Relaxed structures from a DFT study of P on S's site at the Zn core of the 30° Shockley partial in ZnS (F-43m)

They can include metastable forms and reference structures, such as a clean host or a free molecule. Learned potentials proposed many of the starting structures, and made any amorphous part.

The defect in the dipole's cell (PS287Zn288, charge +1), relaxed in r2SCAN:
576
Lattice="20.4859 -18.6917 0.9476 19.2474 18.6917 -1.1336 0 0 15.2456" pbc="T T T"
Zn 12.666 9.687 -0.463
Zn 25.895 9.746 -0.536
S 12.69 12.038 -0.464
S 25.889 12.066 -0.494
S 21.546 5.83 -0.365
Zn 17.105 6.576 -0.364
Zn 23.73 6.628 -0.431
S 17.093 8.916 -0.401
S 23.706 8.955 -0.448
Zn 19.296 9.704 -0.398
S 19.312 12.041 -0.382
Zn 14.906 12.801 -0.392
Zn 21.511 12.837 -0.412
Zn 21.62 3.499 -0.28
S 21.557 15.172 -0.349
Zn 17.176 15.934 -0.308
S 17.449 -0.407 -0.06
Zn 19.627 0.385 -0.085
Zn 26.173 0.44 -0.147
S 24.012 -0.387 -0.045
Zn 13.017 0.356 0.036
S 22.013 -3.499 0.103
Zn 17.58 -2.735 0.109
Zn 24.219 -2.721 0.102
S 15.397 -3.527 0.194
S 28.754 -3.474 0.234
Zn 15.454 -5.853 0.262
Zn 28.739 -5.826 0.313
S 13.269 -6.656 0.372
Zn 8.843 -5.876 0.548
Zn 11.031 -2.836 0.47
Zn 30.972 -2.78 0.535
S 8.833 -3.559 0.626
S 35.444 -3.546 0.622
Zn 4.509 -2.716 0.73
S 11.024 -0.559 0.772
S 4.619 -0.378 0.826
S 31.173 -0.403 0.787
S 37.786 -0.416 0.752
Zn 8.947 0.411 0.815
Zn 35.61 0.377 0.797
Zn 2.438 0.408 0.894
S 35.754 2.707 0.977
S 9.292 2.71 1.149
Zn 4.826 3.524 1.066
Zn 31.45 3.58 1.092
Zn 29.187 0.592 1.171
S 31.441 5.885 1.172
Zn 7.11 6.616 1.221
S 29.241 2.849 1.309
Zn 27.014 6.674 1.344
Zn 11.559 3.394 1.434
S 11.554 5.758 1.403
S 13.773 8.902 1.45
S 27.005 8.986 1.362
Zn 24.799 12.851 1.421
S 18.234 5.82 1.549
S 24.838 5.872 1.483
Zn 13.765 6.552 1.491
Zn 20.431 6.603 1.537
S 20.406 8.936 1.507
Zn 15.981 9.683 1.501
Zn 22.6 9.729 1.463
S 16.007 12.027 1.513
S 22.604 12.059 1.487
Zn 18.214 12.814 1.528
S 16.115 2.702 1.604
S 22.721 2.723 1.646
Zn 18.31 3.489 1.633
Zn 24.876 3.551 1.558
S 18.268 15.154 1.59
Zn 20.475 15.958 1.567
S 20.716 -0.398 1.849
Zn 16.378 0.382 1.843
Zn 22.891 0.395 1.826
S 14.232 -0.433 1.916
S 27.31 -0.393 1.886
S 23.093 -15.95 2.009
S 18.687 -3.508 2.025
S 25.357 -3.487 2.041
Zn 20.881 -2.729 1.992
Zn 18.709 -15.179 2.052
S 18.767 -12.848 2.126
S 25.375 -12.831 2.098
Zn 20.971 -12.055 2.094
S 20.99 -9.721 2.121
Zn 23.195 -8.939 2.12
S 23.189 -6.601 2.093
Zn 18.753 -5.839 2.101
Zn 25.395 -5.83 2.122
Zn 14.303 -2.758 2.109
Zn 27.573 -2.738 2.084
Zn 14.402 -12.051 2.209
S 27.621 -9.729 2.18
Zn 16.585 -8.949 2.173
S 16.557 -6.622 2.169
S 29.853 -6.621 2.237
S 14.387 -9.733 2.259
Zn 29.837 -8.977 2.279
Zn 12.171 -5.947 2.303
S 12.167 -3.649 2.312
Zn 9.962 -8.96 2.387
S 9.952 -6.646 2.437
Zn 32.072 -5.879 2.386
S 32.113 -3.522 2.445
Zn 34.347 -2.771 2.529
Zn 7.77 -2.723 2.544
S 5.575 -3.514 2.624
S 7.814 -0.39 2.676
S 34.478 -0.423 2.687
Zn 32.33 0.417 2.712
Zn 38.895 0.388 2.662
S 1.347 -0.394 2.8
Zn 5.668 0.425 2.76
Zn 34.687 3.512 2.888
S 5.924 2.75 2.977
S 32.477 2.73 2.986
Zn 8.168 3.491 3.047
S 8.214 5.831 3.136
Zn 30.341 6.659 3.093
Zn 28.115 3.611 3.231
S 28.137 5.909 3.235
Zn 10.443 6.56 3.291
S 10.457 8.916 3.251
Zn 12.668 9.685 3.349
Zn 25.894 9.748 3.278
S 12.693 12.036 3.349
S 25.89 12.068 3.316
S 12.761 2.665 3.385
S 14.904 5.802 3.408
Zn 17.11 6.582 3.447
Zn 23.723 6.637 3.39
S 17.095 8.92 3.411
S 23.704 8.961 3.367
Zn 19.297 9.706 3.413
S 19.312 12.042 3.43
Zn 14.908 12.801 3.418
Zn 21.511 12.837 3.401
S 25.995 2.748 3.469
Zn 14.965 3.466 3.484
Zn 21.609 3.505 3.539
S 21.541 5.834 3.45
S 21.557 15.172 3.465
Zn 17.178 15.935 3.501
S 19.427 2.712 3.559
Zn 19.614 0.387 3.745
Zn 26.153 0.439 3.728
S 11.013 -0.569 3.818
S 17.438 -0.405 3.783
S 24.015 -0.398 3.752
Zn 13.097 0.372 3.773
S 19.791 -15.969 3.949
Zn 21.998 -15.168 3.92
S 22.008 -3.501 3.911
Zn 17.58 -2.733 3.929
Zn 24.209 -2.734 3.925
S 22.066 -12.833 3.995
Zn 17.679 -12.062 4.037
Zn 24.276 -12.051 4.006
S 24.305 -9.71 4.029
Zn 19.885 -8.946 4.027
S 19.866 -6.614 4.007
S 26.525 -6.588 4.043
Zn 22.067 -5.836 3.991
S 15.397 -3.525 4.025
S 28.752 -3.45 4.041
S 15.477 -12.855 4.103
S 17.685 -9.732 4.072
Zn 26.516 -8.938 4.076
Zn 15.451 -5.853 4.081
Zn 28.74 -5.822 4.12
Zn 13.286 -8.974 4.182
S 13.267 -6.657 4.218
Zn 11.04 -2.834 4.189
S 11.077 -9.721 4.28
Zn 30.987 -2.779 4.35
Zn 8.844 -5.872 4.353
S 8.84 -3.553 4.42
S 35.446 -3.545 4.431
Zn 4.508 -2.719 4.546
S 31.184 -0.404 4.614
S 37.781 -0.414 4.557
Zn 9.036 0.391 4.553
Zn 35.604 0.379 4.599
S 4.612 -0.382 4.668
Zn 2.434 0.409 4.721
S 35.749 2.709 4.784
Zn 4.823 3.527 4.885
Zn 31.459 3.587 4.91
S 9.315 2.693 4.954
S 31.442 5.888 4.986
Zn 7.108 6.624 5.034
Zn 29.245 0.614 5.103
S 29.247 2.863 5.138
Zn 11.571 3.395 5.238
S 11.558 5.757 5.213
Zn 27.019 6.67 5.153
S 27.009 8.983 5.17
Zn 24.804 12.857 5.233
S 24.844 5.859 5.288
Zn 13.768 6.552 5.303
S 13.774 8.901 5.262
S 20.404 8.937 5.32
Zn 15.982 9.683 5.313
Zn 22.598 9.733 5.278
S 16.007 12.027 5.325
S 22.608 12.064 5.3
Zn 18.213 12.814 5.339
S 16.101 2.698 5.419
Zn 24.885 3.538 5.371
S 18.229 5.816 5.362
Zn 20.424 6.604 5.353
S 18.265 15.153 5.4
Zn 20.471 15.956 5.379
S 22.727 2.72 5.452
Zn 18.299 3.482 5.451
Zn 22.902 0.395 5.641
S 14.116 -0.417 5.748
S 20.732 -0.402 5.656
S 27.321 -0.384 5.661
Zn 16.303 0.375 5.666
S 23.091 -15.949 5.823
S 18.696 -3.513 5.836
Zn 20.886 -2.732 5.809
Zn 18.706 -15.178 5.859
S 18.765 -12.847 5.935
S 25.375 -12.828 5.913
Zn 20.97 -12.054 5.904
S 20.989 -9.719 5.932
Zn 23.195 -8.938 5.931
S 23.188 -6.599 5.905
Zn 18.758 -5.843 5.913
Zn 25.395 -5.831 5.939
S 25.358 -3.484 5.856
Zn 14.278 -2.744 5.92
Zn 27.571 -2.745 5.908
Zn 14.406 -12.058 6.021
S 27.621 -9.722 5.991
Zn 16.59 -8.953 5.985
S 16.564 -6.627 5.979
S 29.852 -6.611 6.044
S 14.395 -9.744 6.07
Zn 29.838 -8.971 6.088
Zn 12.146 -5.867 6.118
S 12.1 -3.538 6.129
Zn 9.967 -8.952 6.197
S 9.949 -6.634 6.247
Zn 32.075 -5.879 6.199
S 32.116 -3.521 6.259
Zn 34.352 -2.771 6.341
S 5.594 -3.505 6.436
Zn 7.801 -2.731 6.353
S 7.94 -0.392 6.465
S 34.492 -0.424 6.499
Zn 32.351 0.421 6.54
Zn 38.885 0.391 6.47
S 1.332 -0.396 6.611
Zn 5.751 0.41 6.56
Zn 34.694 3.516 6.701
S 5.94 2.74 6.783
S 32.483 2.734 6.801
Zn 8.178 3.491 6.847
S 8.217 5.832 6.941
Zn 30.342 6.662 6.907
S 28.137 5.915 7.05
Zn 28.116 3.62 7.067
Zn 10.445 6.561 7.1
S 10.457 8.917 7.058
Zn 25.894 9.744 7.086
S 25.889 12.064 7.127
S 12.737 2.647 7.203
S 14.897 5.791 7.222
Zn 23.728 6.628 7.198
S 17.093 8.916 7.223
S 23.705 8.954 7.175
Zn 12.668 9.686 7.16
Zn 19.294 9.705 7.226
S 12.693 12.037 7.162
S 19.311 12.042 7.242
Zn 14.909 12.801 7.231
Zn 21.51 12.839 7.212
S 25.999 2.743 7.279
Zn 14.949 3.451 7.302
S 21.544 5.831 7.259
Zn 17.103 6.577 7.261
S 21.557 15.173 7.274
Zn 17.18 15.935 7.314
S 19.432 2.711 7.367
Zn 21.615 3.502 7.352
Zn 19.623 0.386 7.546
Zn 26.157 0.434 7.548
S 17.447 -0.408 7.564
S 24.017 -0.399 7.559
Zn 21.995 -15.166 7.731
S 22.011 -3.5 7.727
Zn 17.579 -2.736 7.733
Zn 13.016 0.356 7.66
S 19.788 -15.967 7.757
S 22.065 -12.831 7.805
Zn 17.681 -12.06 7.85
Zn 24.275 -12.046 7.818
S 24.305 -9.707 7.84
Zn 19.887 -8.945 7.84
S 19.867 -6.612 7.821
Zn 22.068 -5.836 7.807
S 15.396 -3.528 7.817
Zn 24.212 -2.733 7.752
S 15.479 -12.852 7.918
S 17.686 -9.73 7.886
Zn 26.517 -8.935 7.89
S 26.527 -6.585 7.856
Zn 15.453 -5.855 7.885
Zn 28.741 -5.818 7.934
S 28.754 -3.443 7.85
Zn 13.286 -8.975 7.979
S 13.267 -6.659 7.995
S 11.076 -9.718 8.089
Zn 11.03 -2.837 8.093
Zn 8.843 -5.877 8.171
S 8.832 -3.56 8.248
S 35.448 -3.546 8.244
Zn 30.992 -2.77 8.165
Zn 4.508 -2.715 8.353
S 11.023 -0.56 8.396
S 4.619 -0.378 8.448
S 31.189 -0.396 8.426
S 37.792 -0.416 8.37
Zn 8.947 0.411 8.438
Zn 35.619 0.38 8.411
Zn 2.438 0.409 8.516
S 35.757 2.71 8.593
Zn 4.826 3.525 8.688
Zn 31.462 3.593 8.727
S 9.292 2.71 8.771
S 31.444 5.895 8.798
Zn 7.11 6.617 8.843
Zn 29.246 0.611 8.943
S 29.254 2.865 8.959
S 11.554 5.758 9.025
Zn 27.014 6.671 8.969
S 27.005 8.983 8.981
Zn 24.799 12.85 9.043
Zn 11.558 3.394 9.057
S 24.844 5.853 9.097
Zn 13.764 6.552 9.114
S 13.773 8.902 9.074
S 20.405 8.936 9.13
Zn 15.981 9.684 9.125
Zn 22.599 9.729 9.086
S 16.007 12.027 9.137
S 22.604 12.059 9.11
S 16.115 2.702 9.228
Zn 24.893 3.528 9.196
S 18.233 5.82 9.172
Zn 20.43 6.604 9.163
Zn 18.214 12.815 9.152
S 18.268 15.155 9.213
Zn 20.475 15.959 9.191
S 22.729 2.716 9.262
Zn 18.31 3.489 9.26
S 14.232 -0.432 9.54
S 20.728 -0.397 9.468
S 27.313 -0.378 9.453
Zn 16.378 0.382 9.469
Zn 22.91 0.389 9.466
S 23.092 -15.949 9.63
S 18.689 -3.507 9.648
Zn 20.883 -2.727 9.623
Zn 18.712 -15.177 9.672
S 18.769 -12.846 9.746
S 25.376 -12.83 9.72
Zn 20.973 -12.053 9.716
S 20.992 -9.719 9.743
Zn 23.197 -8.937 9.745
S 23.192 -6.599 9.717
Zn 18.754 -5.837 9.725
S 25.363 -3.481 9.671
Zn 14.303 -2.758 9.732
Zn 27.579 -2.73 9.732
Zn 14.406 -12.046 9.834
S 27.622 -9.728 9.801
Zn 16.587 -8.946 9.797
S 16.558 -6.619 9.791
Zn 25.398 -5.826 9.755
S 14.389 -9.728 9.882
Zn 29.838 -8.975 9.897
S 29.855 -6.619 9.85
Zn 12.171 -5.947 9.926
S 12.167 -3.649 9.935
Zn 9.962 -8.961 10.01
Zn 32.072 -5.874 10.01
S 9.951 -6.647 10.059
S 32.117 -3.518 10.071
S 5.575 -3.514 10.247
Zn 34.35 -2.77 10.152
Zn 7.77 -2.723 10.167
S 7.813 -0.39 10.299
S 34.509 -0.424 10.303
Zn 38.896 0.389 10.284
S 1.348 -0.393 10.422
Zn 5.667 0.425 10.383
Zn 32.374 0.43 10.352
Zn 34.703 3.521 10.51
S 5.923 2.749 10.599
S 32.498 2.746 10.61
Zn 8.167 3.49 10.67
Zn 30.342 6.666 10.722
S 8.213 5.831 10.758
Zn 28.111 3.622 10.89
S 28.138 5.923 10.86
Zn 10.442 6.561 10.913
S 10.455 8.917 10.871
Zn 25.895 9.748 10.898
S 25.891 12.068 10.937
S 12.761 2.666 11.008
S 14.904 5.802 11.032
Zn 23.73 6.628 11.007
S 17.095 8.92 11.034
S 23.706 8.955 10.986
Zn 12.666 9.686 10.971
Zn 19.297 9.706 11.037
S 12.691 12.036 10.972
Zn 14.906 12.802 11.042
Zn 21.511 12.837 11.024
S 26.005 2.73 11.086
Zn 14.965 3.466 11.108
S 21.545 5.83 11.07
Zn 17.11 6.582 11.072
S 19.312 12.042 11.054
S 21.556 15.172 11.088
Zn 17.177 15.935 11.125
S 19.433 2.711 11.179
Zn 21.619 3.499 11.163
S 11.013 -0.569 11.441
S 17.444 -0.403 11.404
S 24.045 -0.389 11.364
Zn 13.097 0.373 11.397
Zn 19.624 0.385 11.368
Zn 21.999 -15.169 11.543
S 22.014 -3.498 11.534
Zn 26.245 0.401 11.479
S 19.791 -15.968 11.57
S 22.066 -12.834 11.617
Zn 24.276 -12.052 11.628
Zn 19.889 -8.943 11.65
S 19.869 -6.611 11.629
Zn 22.07 -5.831 11.617
S 15.399 -3.522 11.648
Zn 17.583 -2.731 11.552
Zn 24.22 -2.719 11.571
S 15.486 -12.847 11.725
Zn 17.686 -12.057 11.659
S 17.689 -9.728 11.694
S 24.305 -9.713 11.651
Zn 26.516 -8.939 11.699
S 26.528 -6.594 11.666
Zn 15.453 -5.849 11.704
Zn 28.742 -5.821 11.74
S 28.761 -3.469 11.654
Zn 13.288 -8.969 11.806
S 13.268 -6.653 11.84
Zn 11.04 -2.834 11.812
S 11.079 -9.713 11.903
Zn 8.845 -5.872 11.976
S 8.84 -3.553 12.042
Zn 30.977 -2.746 11.972
S 35.445 -3.545 12.056
Zn 4.508 -2.719 12.169
S 31.223 -0.38 12.215
S 37.79 -0.415 12.181
Zn 9.036 0.391 12.175
Zn 35.614 0.378 12.227
S 4.611 -0.382 12.291
Zn 2.433 0.408 12.345
S 35.755 2.71 12.408
Zn 4.821 3.525 12.508
Zn 31.48 3.613 12.536
S 9.314 2.693 12.576
S 31.459 5.912 12.61
Zn 7.107 6.621 12.656
Zn 29.276 0.635 12.815
S 29.286 2.91 12.76
S 11.557 5.758 12.836
Zn 27.017 6.679 12.777
S 27.009 8.993 12.793
Zn 11.571 3.396 12.861
S 24.846 5.86 12.906
Zn 13.767 6.553 12.926
S 13.773 8.902 12.885
S 20.406 8.935 12.941
Zn 15.981 9.684 12.936
Zn 22.601 9.73 12.897
S 16.005 12.027 12.948
S 22.609 12.062 12.921
Zn 24.805 12.856 12.855
S 16.104 2.698 13.041
Zn 24.9 3.532 12.985
S 18.232 5.815 12.984
Zn 20.429 6.601 12.973
Zn 18.212 12.814 12.963
S 18.264 15.153 13.025
Zn 20.47 15.955 13.002
S 22.735 2.716 13.072
Zn 18.304 3.481 13.071
S 20.743 -0.399 13.277
Zn 16.306 0.375 13.287
Zn 22.927 0.384 13.256
S 23.089 -15.95 13.446
Zn 20.891 -2.729 13.43
S 14.118 -0.416 13.37
P 27.384 -0.383 13.351
Zn 18.71 -15.179 13.484
S 25.374 -12.83 13.536
Zn 20.971 -12.056 13.527
S 23.183 -6.608 13.527
Zn 18.761 -5.839 13.535
S 18.699 -3.51 13.459
S 25.36 -3.507 13.477
Zn 14.28 -2.743 13.543
Zn 27.579 -2.661 13.521
S 18.767 -12.847 13.559
Zn 14.42 -12.046 13.644
S 20.988 -9.722 13.554
S 27.62 -9.726 13.613
Zn 16.597 -8.946 13.607
Zn 23.193 -8.943 13.554
S 16.567 -6.622 13.601
Zn 25.39 -5.833 13.561
S 14.402 -9.733 13.693
Zn 29.836 -8.972 13.711
S 29.851 -6.617 13.666
Zn 12.148 -5.864 13.741
Zn 9.968 -8.948 13.821
Zn 32.068 -5.872 13.818
S 12.101 -3.536 13.752
S 9.95 -6.63 13.871
S 32.111 -3.518 13.877
Zn 34.345 -2.771 13.964
Zn 7.801 -2.731 13.976
S 5.595 -3.505 14.058
S 7.94 -0.392 14.088
S 34.502 -0.425 14.125
Zn 32.357 0.411 14.149
Zn 38.884 0.389 14.098
S 1.331 -0.397 14.236
Zn 5.751 0.409 14.183
Zn 34.697 3.514 14.326
S 5.94 2.74 14.407
S 32.493 2.73 14.424
Zn 8.178 3.49 14.47
Zn 30.342 6.667 14.528
S 8.216 5.831 14.564
Zn 28.11 3.631 14.662
S 28.136 5.932 14.673
Zn 10.444 6.562 14.723
S 10.456 8.917 14.683
S 12.737 2.648 14.826
S 14.898 5.792 14.844
S 25.986 2.781 14.918
Zn 14.95 3.452 14.923
S 19.435 2.711 14.989
S 19.787 -15.968 15.384
Zn 21.995 -15.168 15.356
S 22.064 -12.834 15.429
Zn 24.273 -12.05 15.441
S 19.867 -6.612 15.444
Zn 22.068 -5.833 15.426
S 15.484 -12.852 15.542
Zn 17.684 -12.06 15.473
S 17.687 -9.73 15.509
S 24.303 -9.712 15.463
Zn 19.888 -8.945 15.463
Zn 26.515 -8.941 15.512
S 26.525 -6.596 15.478
Zn 13.288 -8.972 15.601
S 11.079 -9.712 15.713
